Cd6Te5Se in P31m, +0.8% biaxial strain in the (0001) plane; bond-order (force field); energy relative to the unstrained structure 0.982 meV atom⁻¹; average in-plane normal stress (+ tensile, − compressive) 0.583 GPa
CdSn5S6 in Pm, under biaxial strain of +1.5% in the (010) plane, other dimensions fixed; rVV10; hole conductivity effective mass (directional harmonic mean) 0.470 m_0; energy relative to the unstrained structure 2.318 meV atom⁻¹; average in-plane normal stress (+ tensile, − compressive) 0.929 GPa
Hg5Sn in R32; PBE+D3(BJ); density of states within about 0.2 eV of the Fermi energy 0.347 states/eV per atom
LuYOsMg in F-43m; PET-OMat-S (machine-learned potential); mean atomic volume 21.5 Å³/atom
FeCo3PdNi3 in P-4m2, +2.4% uniaxial deformation along [001]; PBEsol; unit-cell parameter a 3.513 Å; c lattice constant 7.211 Å; density 9.612 g/cc; average nearest-neighbor distance 2.472 Å; minimum first-shell distance around Co 2.466 Å; longest Co–X distance (X = first-shell neighbor) 2.568 Å
pyrite-type palladium diselenide, +2.4% [001] uniaxial strain, lateral dimensions fixed; rev-vdW-DF2; average nearest-neighbor distance 2.511 Å; minimum first-shell distance around Pd 2.607 Å; longest Pd–X distance (X = first-shell neighbor) 2.664 Å
YScAlN3 in P3m1; r2SCANh; theoretical smallest direct gap 2.642 eV
Pb3SnSe4 in Cmmm; PET-OMat-S (machine-learned potential); mean atomic volume 29.5 Å³/atom
CNTSe in I-4, +1.5% isotropic strain within the (110) plane; PET-OMat-S (machine-learned potential); mean atomic volume 23.0 Å³/atom
PdNiSi2 in P21/m, under biaxial strain of +2% in the (001) plane, other dimensions fixed; PBE; density of states within about 0.2 eV of the Fermi energy 0.330 states/eV per atom; energy relative to the unstrained structure 11.60 meV atom⁻¹; average in-plane normal stress (+ tensile, − compressive) 6.459 GPa
infinite-layer SrCuO2 in P4/mmm; PBEsol; elastic-constant Debye temperature TD 486.9 K
WNb3 in P4/mmm; r2SCAN; density of states within about 0.2 eV of the Fermi energy 1.091 states/eV per atom
Ag2Cu3InSn2 in Pm, P = 4.5 GPa; PW91; density of states within about 0.2 eV of the Fermi energy 0.333 states/eV per atom
TaWS2Se2 in P-6m2, +1.6% uniaxial deformation along [11-20]; PBE+D3(BJ); density of states within about 0.2 eV of the Fermi energy 0.436 states/eV per atom
SnGe2S3 in C2/m; MACE-MPA-0 (machine-learned potential); isotropic shear modulus μ (Hill approximation) 25.04 GPa; aggregate Young's modulus Y (VRH) 65.06 GPa
NbTi2SnO8 in Imm2; WC; magnetic moment 0.00 Bohr magnetons per atom